Calculated properties

Formula, System, Method, Remark, Result
gaseous LaCl2(OEt), name: dichloro(ethoxo)lanthanum, ωB97M-V//ωB97X-D3(BJ), -, change in the cation's energy on relaxing from the neutral's geometry -0.81 eV; change in the anion's energy on relaxing from the neutral's geometry -0.08 eV
gaseous Cr(CO)4(NH3), name: amminetetracarbonylchromium, ωB97M-V//ωB97X-D3(BJ), a ground state's spin is unsure, change in the cation's energy on relaxing from the neutral's geometry -0.66 eV